Computed values

hexagonal close-packed Tc(10-10) surface, d_slab = 7.1 Å
functional: vdW-DF
density of states within about 0.2 eV of the Fermi energy: 1.206 states/eV per atom

cristobalite-like BPO4
functional: DFT-PBE
a-axis length: 4.433 Å
c: 6.718 Å
measured: a = 4.33 Å (powder, X-ray diffraction)

CdZrS3 (#167)
functional: DFT-PBEsol
volume per atom: 22.0 A^3/atom

PbCdSeTe (R3m)
functional: revPBE
remark: doubtful: it includes the strain energy of another functional's geometry
ΔHf: -0.40 eV per atom

HfNi2Si2(100) surface (#139), d_slab = 7.4 Å
functional: DFT-PBEsol
E_surf: 2.52 J m-2

Al4As3P (#215)
functional: DFT-PBE
volume per atom: 23.2 A^3/atom

InGaAsSb (#156)
functional: DFT-PBEsol
volume per atom: 28.5 A^3/atom

PdNi(001) surface (#59), d_slab = 10.8 Å
functional: DFT-PBE
calculated Eg: 0.00 eV

Hf2ZrTiO8 (Pm), neutral O vacancy (next to 3 Hf and 1 Zr), 24-atom cell, from the pure elements
functional: DFT-PBE
remark: doubtful: it includes the strain energy of another functional's geometry
formation energy E_f: 6.09 eV

NiCuAl(110) surface (#216), d_slab = 5.9 Å
functional: DFT-PBE
E_surf: 1.19 J m-2

monoclinic HfO2(001) surface (#14), d_slab = 5.2 Å
functional: DFT-HSE06
calculated Eg: 5.92 eV
measured: bulk HfO2 (monoclinic, P21/c): band gap = 5.7 eV

PdPt3Se4S4 (#2)
functional: TPSS
remark: doubtful: it includes the strain energy of another functional's geometry
ΔHf: -0.18 eV per atom

Pd6Si2Ge (#143), neutral vacancy on the palladium sublattice (4-fold site), pure-element reservoirs, 27-atom supercell
functional: DFT-PBE
remark: doubtful: it includes the strain energy of another functional's geometry
formation energy E_f: 1.20 eV

LaY2LuO6 (P3m1), Mg substituting for Lu, 1 in 4
functional: DFT-PBEsol
net μ_spin per cell: 0.997 Bohr magnetons
maximum local spin moment: 0.159 Bohr magnetons

GaAlSb2(11-20) surface (#160), d_slab = 6.5 Å
functional: DFT-PBEsol
work function Φ: 4.82 eV

GeSb2Se4 (#160)
functional: r2SCAN+rVV10
remark: doubtful: it includes the strain energy of another functional's geometry
ΔHf: -0.23 eV per atom